the reaction CH3CH2I* → CH3CHI* + H* on Mo(110) precovered with 5.3 Br per nm², 1.12 nm² cell; harmonic transition-state theory on RPBE//rev-vdW-DF2 (remark: the layer rearranges into a higher form than its reference, and a lower one may exist; the path may rise further; any barrier to entering the layer is left out; only an estimate, as no saddle converged; further bonds break past the saddle); log10 of the reaction probability per collision from the gas (300 °C, if the layer doesn't block it) -20.4
indium gallium oxide (amorphous, 2 In per 1 Ga), O atom (bonded to 3 In and 1 Ga at 1.89 to 2.60 Å), quenched, defect-free, sample ID 5; r2SCAN (remark: such values missed their lab check; a learned potential made the glass); quadrupole coupling C_Q of ¹⁷O 4.54 MHz; field-gradient asymmetry η 0.20
the reaction Ti(N(CH3)2)2Cl2* → Ti(N(CH3)2)Cl2* + N(CH3)2* on Al-terminated γ-TiAl(110) precovered with 3.7 CH3CH(CH2)CH3 per nm², 1.37 nm² cell; RPBE//rev-vdW-DF2 (remark: the surface itself rearranges; the layer rearranges into a higher form than its reference, and a lower one may exist; may include a further rebuilding of the surface); energy of the transition state relative to the gas-phase reactant 5.03 eV
the gas-phase dissociative ionization e⁻ + Ga(OH)(Me-amd)2 → Ga(OH)(Me-amd)⁺ + Me-amd + 2 e⁻, Me-amd: N,N'-dimethylacetamidinato; ωB97M-V//ωB97X-D3(BJ) (remark: not checked against measurements); thermochemical threshold energy at 0 K 9.42 eV
AlI<sub>3</sub>* dissociation to AlI<sub>2</sub>* + I* over Cl-precovered (8.2 nm⁻²), Al-terminated θ-CuAl<sub>2</sub>(001), supercell area of 1.46 nm²; RPBE//rev-vdW-DF2 (remark: the surface itself rearranges; the layer rearranges into a higher form than its reference, and a lower one may exist; it binds differently on the clean surface; the clean surface's value is doubtful); energy of the transition state less that on the clean surface, both relative to the gas 2.40 eV
a-Ru<sub>54</sub>Al<sub>36</sub>O<sub>10</sub>, amorphized by a melt-quench cycle; r²SCAN on PBEsol geometries (remark: its elements have begun to separate, so it may depend on the cell's size; a learned potential made the glass); density of states at the Fermi level 0.63 states/(eV atom)
clean (101) surface of TiO<sub>2</sub> (anatase, I4_1/amd), etch step CF3I(g) → CF3 (on 1 O and 1 Ti) + I (on 1 Ti) (CF3I breaking its C-I bond), cell area 1.16 nm²; r²SCAN+rVV10; computed gap of the thin slab with its surface states (before the step) 2.89 eV; computed gap of the thin slab with its surface states (at the transition state) 1.33 eV; computed gap of the thin slab with its surface states (with the products adsorbed) 1.20 eV
Cl on O's site in amorphous In-Ga-Zn oxide (In:Ga:Zn = 2:1:1), at an O site originally bonded to In at 2.02 Å, In at 2.06 Å, In at 2.12 Å; HSE06 (remark: a learned potential made the glass; not checked against measurements; one site in one model; one of its charges may have a lower form; the ion has left its site, so it's more like an interstitial near a neutral vacancy); transition level below conduction band (+1/-1) -0.47 eV